Computed values

Q: What does revM11 give for Pb3ZnS2Se2 (R3m)?
A: The theoretical direct band gap is 5.635 eV.

Task: estimate the MACE-MPA-0 (machine-learned potential) result for ZrPtGa2 (Cmcm).
Answer: formation energy from the elements -0.77 eV per atom

Task: estimate the MN12-SX result for Mg2CdO3 (Immm).
Answer: theoretical direct band gap 4.483 eV

Task: estimate the HSE result for ScAgSe2 (R3m) (+3% [0001] uniaxial strain).
Answer: theoretical band-gap energy 1.63 eV

Task: estimate the RPA@r²SCAN result for SrHOCl (P63mc).
Answer: formation energy from the elements -2.35 eV per atom

Q: What does PET-OMAD-S (machine-learned potential) give for MgZn4S3Se2 (R3m)?
A: The V/N is 21.1 A^3/atom.

Task: estimate the GGA-PBEsol result for AgCuIn2Se3S (P1).
Answer: K0 61 GPa

Task: estimate the PET-MAD-S 1.6 (machine-learned potential) result for Ta4WNb (P4/mmm).
Answer: C44 49.20 GPa, Poisson's ratio from the Hill-averaged bulk and shear moduli 0.363, polycrystalline longitudinal elastic wave velocity vl 3.577 km s⁻¹, shear sound speed (polycrystalline) 1.657 km s⁻¹ and elastic Debye temperature θD 213.2 K